Computed values

Crystal  Space group  Method  Result
Yb2TlGe2  P4/mbm  r2SCAN  frequency shift per unit pressure of the highest Gamma-point phonon 3.78 cm⁻¹ per GPa; Grüneisen parameter γ of the highest Γ-point mode 0.85; Raman pressure coefficient ∂ω/∂p (highest-frequency Raman line) 3.78 cm⁻¹ per GPa; minimum Grüneisen parameter of zone-center modes above 50 cm⁻¹ 0.83; bulk modulus under hydrostatic pressure 53 GPa; maximum phonon frequency ω_max at the Gamma point (no NAC) 234 cm-1
SrIn3Ge  I4mm  r2SCAN  frequency shift per unit pressure of the highest Gamma-point phonon 7.80 cm⁻¹ per GPa; Grüneisen parameter γ of the highest Γ-point mode 1.77; Raman pressure coefficient ∂ω/∂p (highest-frequency Raman line) 7.80 cm⁻¹ per GPa; minimum Grüneisen parameter of zone-center modes above 50 cm⁻¹ 1.34; bulk modulus under hydrostatic pressure 45 GPa
thortveitite-type Sc2Si2O7  -  r2SCAN  frequency shift per unit pressure of the highest Gamma-point phonon 5.22 cm⁻¹ per GPa; Grüneisen parameter γ of the highest Γ-point mode 0.77; pressure coefficient of the highest-frequency Raman-active mode 5.77 cm⁻¹ per GPa; minimum Grüneisen parameter of zone-center modes above 50 cm⁻¹ -2.04; bulk modulus under hydrostatic pressure 171 GPa; maximum phonon frequency ω_max at the Gamma point (no NAC) 1159 cm-1
Ca2LaH2F5  Imm2  r2SCAN  frequency shift per unit pressure of the highest Gamma-point phonon 11.84 cm⁻¹ per GPa; Grüneisen parameter γ of the highest Γ-point mode 1.06; pressure coefficient of the highest-frequency Raman-active mode 11.84 cm⁻¹ per GPa; minimum Grüneisen parameter of zone-center modes above 50 cm⁻¹ 0.69; bulk modulus under hydrostatic pressure 91 GPa; maximum phonon frequency ω_max at the Gamma point (no NAC) 1025 cm-1